Formula; Space group; System; Theory; Remark; Result
reaction Ru(chd)(CO)3* → Ru(CO)3* + chd* on Ru/Si-terminated CsCl-type RuSi(110); -; chd: 1,3-cyclohexadiene; r2SCAN+rVV10//rev-vdW-DF2; this method puts whole depositions too far uphill; reaction energy E_rxn, non-interacting separate adsorbates -2.16 eV
extra N atom at an interstitial site in an amorphous SiO2 stack between TaN(001) electrodes, O-enriched by 4.0 per nm²; -; N = 8.0×10¹³ cm⁻², 2.0 Å from the electrode's outermost plane at interface 1; LAK; "one site in one model; includes a wider rearrangement of the stack; not checked against measurements"; defect formation energy, E_F set by the metal electrode, μ from the total energy of the N2 molecule -0.69 eV
bare m-HfO2(-111) surface; -; ligand transfer O* + MoF6 → O-MoF5* + F*, which hands F to a top Hf atom (originally bonded to 6 O), 1.31 nm² supercell; transition-state theory on HSE06-D3(BJ)//r2SCAN+rVV10; "not checked against measurements; a higher saddle may lie on the way"; "log10 of the rate constant (s⁻¹) from the adsorbed state at 150 °C 10.5; log10 of the rate constant (s⁻¹) from the adsorbed state at 250 °C 11.0; log10 of the rate constant (s⁻¹) from the adsorbed state at 350 °C 11.3"
Si-H-terminated α-cristobalite SiO2(101) (4.9 groups/nm²); -; reaction aniline → NHPh* + H* (by N-H scission, opening one of the surface's Si-O bonds), supercell area 1.63 nm², p_gas = 10 Pa; transition-state theory on ωB97M-V//r2SCAN+rVV10; "r2SCAN+rVV10 missed its lab check on sticking probabilities; with estimated vibrations"; log k (base 10, k in s⁻¹) for the surface reaction from the adsorbed state at 250 °C -7.0
NiSi2; Fm-3m; shear displacement by [100] across the (001) plane, glide plane in the 1.35 Å interlayer gap; r2SCAN; -; length of the slip vector, b 5.386 angstrom
CH3CH(a) → CH2CH(a) + H(a) on the Co(0001) facet; -; -; harmonic transition-state theory on rev-vdW-DF2; this method missed its lab check on barriers; "log10 k_f(200 °C) in s⁻¹ 9.4; log10 k_f(300 °C) in s⁻¹ 9.9; log10 k_f(400 °C) in s⁻¹ 10.3; log10 of the reverse rate coefficient in s⁻¹ per surface site at 300 °C, for unit coverages of the reacting species 8.4"
amorphous In-Ga-Zn-O (In:Ga:Zn = 2:1:1); -; "In atom (bonded to 4 O; to 5 O without the defect; 2.68 Å from the defect) at an O vacancy (charge 0; the missing O was bonded to 4 In; nearest metals In at 1.7 Å, In at 1.9 Å, In at 2.4 Å, In at 2.7 Å and In at 3.6 Å)"; r2SCAN; "such values missed their lab check, which had only other elements; a learned potential made the glass"; "¹¹⁵In C_Q -242 MHz; quadrupolar asymmetry 0.25"
180° ferroelectric domain wall lying in the (10-10) plane of wurtzite Ga0.917Y0.083N; -; IDB* zigzag inversion boundary, a single random decoration of 216 lattice sites; r2SCAN+rVV10; not checked against measurements; "E_DW 261 mJ/m²; average domain wall migration barrier per unit area for a one-step advance of a flat wall 524 mJ/m²"